Simulation summary

CCSD(T)//ωB97X-D3(BJ) gives the gas-phase dissociative electron attachment e⁻ + Mg(vinyl)Cl → Mg(vinyl) + Cl⁻ (remark: not checked against measurements) a 0 K thermochemical threshold energy of 1.38 eV.
rev-vdW-DF2//PBE0-D3(BJ) predicts that the gas-phase reaction MoF3 → MoF2 + F has a ΔH<sub>rxn</sub> at 298 K of 568.0 kJ mol⁻¹.
r²SCAN+rVV10//rev-vdW-DF2 gives the surface reaction CHNH<sub>2</sub>_ads → NH<sub>2</sub>_ads + CH_ads on RuAl(100), Al termination (remark: not checked against measurements) an energy of reaction with all species adsorbed separately of -0.67 eV.
r²SCAN on rescaled PBEsol geometries gives a suspended (111)-oriented film, 1.87 nm in thickness, of cubic AlCo [#221] (23-layer slab, Al-terminated on both sides) (remark: not checked against measurements) a formation energy per atom relative to the bulk compound at 0 K (chemical potential of excess atoms taken from aluminum metal) of 0.153 eV per atom and a nominal-area surface energy γ (0 K, excess atoms at the chemical potential of bulk Al metal) of 2.05 J m-2.
optB88-vdW//rev-vdW-DF2 predicts that N(CH<sub>3</sub>)<sub>2</sub>* → CH<sub>3</sub>NCH<sub>2</sub>* + H* on Al/Rh-terminated RhAl(110) (remark: the same calculation in rev-vdW-DF2 missed its lab check) has a transition-state energy relative to the adsorbed reactant of 0.69 eV.
HISS predicts that Hf-site Ga near the a-HfO<sub>2</sub>/a-InGaZn<sub>4</sub>O<sub>7</sub> interface (5-coordinated site (all O) in amorphous HfO<sub>2</sub>, 0.7 Å away from interface 1) (remark: one site in one model; shallow levels aren't counted) has a stable charge state at the a-InGaZn<sub>4</sub>O<sub>7</sub> VBM of 1 e and a stable charge state at the CBM of amorphous InGaZn<sub>4</sub>O<sub>7</sub> of -1 e.
optB88-vdW//r²SCAN+rVV10 predicts that pentakis(dimethylamido)tantalum adsorbed on a full inhibitor layer of acetic acid (bound by AcOH → C2H3O2* + ½ H2; 7.4 per nm²) on bare tungsten(110) (slab cell with a surface area of 1.48 nm²) (remark: not checked against measurements) has an E<sub>ads</sub> of the molecule (negative = bound) of -0.84 eV.
HSE06 on r²SCAN geometries predicts that an O atom (bonded to 3 Ga at 1.83 to 1.99 Å) (the lower in coupling of 2 such) in glassy Ga<sub>2</sub>O<sub>3</sub> (defect-free, melt-quenched sample 4) (remark: such values missed their lab check; a learned potential made the glass) has a nuclear quadrupole coupling constant C_Q of ¹⁷O of 5.16 MHz.
RPBE-D3//r²SCAN+rVV10 predicts that N<sub>2</sub>O on α-cristobalite SiO<sub>2</sub>(101) with 4.9 single silanols per nm² (intact molecule, surface coverage 0.61 nm^-2) (remark: the same calculation in r2SCAN+rVV10 missed its lab check) has an adsorption energy (negative if bound) of -0.20 eV.
HSE06 on r²SCAN+rVV10 geometries gives monoclinic (P21/c) Hf0.5Zr0.5O2 (clamped to the polar phase's (111) plane at -1% biaxial strain, in its own lowest orientation, one quasi-random Hf16Zr16O64 cell) (remark: not checked against measurements; the monoclinic phase is strongly distorted) a ΔE vs. polar Pca21 film of -1.8 meV per formula unit.
LAK + Boltzmann transport with a constant relaxation time predicts that hexagonal Pb<sub>3</sub>CuHf<sub>5</sub> [#193] (r2SCAN-relaxed structure) (remark: the same calculation in r2SCAN missed its lab check on Hall coefficients for a constant mean free path; a component's sign depends on the scattering that is assumed; may not be converged; so anisotropic that a polycrystal's value can lie far from the mean) has an ordinary Hall effect (OHE) coefficient in a weak a-axis magnetic field at 295 K (negative for electrons) of -1.71 ×10⁻¹⁰ m³/C, an ordinary Hall resistivity per unit field ρ<sub>H</sub>/B at 295 K for weak B along c (negative for electron-like conduction) of -6.17 ×10⁻¹⁰ m³/C and an ordinary Hall effect (OHE) coefficient averaged over orientations at 295 K (weak field, negative for electrons) of -3.20 ×10⁻¹⁰ m³/C.
hybrid DFT (HSE06) predicts that Ge migration by the interstitial mechanism in cubic Y2O3 [Ia-3] (path: the lowest for long-range travel, charge +4) (remark: not checked against measurements) has a migration barrier of 2.15 eV, a migration volume (positive if pressure raises the barrier) of -6.6 Å^3, a lowest slope of migration energy vs. tensile biaxial strain in the (001) plane among hop orientations of -74 meV/%, a strain derivative of the migration barrier for biaxial strain in the (001) plane (tensile positive), maximum over orientations of 159 meV/%, a min. dE_m/dε over orientations (uniaxial stress ∥ [110], tensile ε > 0) of -98 meV/% and a (∂E<sub>m</sub>/∂ε)_max over orientations, uniaxial stress along [110], tension positive of 135 meV/%.